Calculated properties

| crystal | space group | system | functional | remark | result |
|---|---|---|---|---|---|
| Al₇Sb₅As₂ | R3m | (0001) biaxial strain, ε = -2% | PET-OMAD-S (machine-learned potential) | - | volume 26.5 Å³ per atom |
| AgBC₄N₄ | P4̄3m | - | GGA-PBEsol | - | median energy of the optical transitions 7.558 eV |
| B2 AgSc | Pm3̄m | (001) biaxial strain, ε = +0.5% | PET-OMat-S (machine-learned potential) | - | energy relative to the unstrained cell 0.150 meV/atom; mean in-plane stress, positive in tension 0.245 GPa |
| Ag₂SnGeTe₄ | Fmm2 | - | r2SCAN meta-GGA | - | formation energy -0.10 eV per atom |
| BaZnSb2 | P4/nmm | - | GGA-PBEsol | - | volume 28.9 Å³ per atom |
| chromium germanide CrGe₂ | P6₂22 | - | GGA-PBEsol | doubtful: the gap is so narrow that the bands may be inverted | mean electron effective mass 0.98 electron masses |
| Al₅PAs₄ | R3̄m | under uniaxial strain of +3.6% in the [0001] direction | r2SCAN meta-GGA | - | mean transverse strain -0.831 % |
| intermetallic Ta₃W₂Nb₃ | Imm2 | under 4 GPa pressure | GGA-PBEsol | - | calculated band gap 0.00 eV |